Calculated properties

rev-vdW-DF2 predicts that MnFeNi5Ga in Amm2 (remark: doubtful: it includes the strain energy of another functional's geometry) has an energy relative to the composition-weighted average of MnFe$_6$Ga and MnNi$_6$Ga in their P$\bar{6}$m2 forms of 29.05 meV atom⁻¹.